Simulation summary

At the r²SCAN+DMFT at 600 K with no U on the anions level, GdNiO$_2$ in C2/m, #12 shows a DMFT absorption onset (α = 5 μm⁻¹) in the insulating state of 3.1 eV, a share of incident solar energy absorbed by a 200 nm thin film in DMFT of 17 %, a DMFT-calculated linear absorption coefficient for 633 nm light of 1.8 per μm, a DMFT-calculated reflectivity R at λ = 633 nm of 15 % and a paramagnetic-phase gap from DMFT optics of 1.8 eV.